First-principles data

crystal, system, theory, result
gaseous BBr3(CO)⁻, "doublet, anion of: tribromo(carbonyl)boron", ωB97X-D3(BJ), shortest B-Br distance (center to ligand) 2.018 Å; longest B-Br distance (center to ligand) 2.026 Å; B-C distance 1.622 Å; smallest Br-B-Br angle 110 degrees; largest Br-B-Br angle 111 degrees; smallest Br-B-C angle 107 degrees
gaseous BBr3(OMe2)⁻, "doublet, in loosely held pieces, anion of: tribromo(dimethyl ether)boron", ωB97X-D3(BJ), shortest B-Br distance 2.024 Å; B-O distance 1.399 Å